r2SCAN gives hcp scandium (space group P6_3/mmc) (under an applied pressure of 6 GPa) a lowest zone-center optical phonon frequency (negative if imaginary) of 132.4 cm⁻¹.